Simulation summary

| crystal | functional | distance to the nearest Mo atom (at its lowest site) [Å] | height above the clean surface's outermost atom (at its lowest site) [Å] | Bader charge (at its lowest site) [e] | magnitude of its Hirshfeld spin moment (at its lowest site) [μB] |
|---|---|---|---|---|---|
| a single Ru adatom on Mo(110) under 3% of biaxial tension | r2SCAN+rVV10 | 2.37 | 1.73 | -0.65 | 0.00 |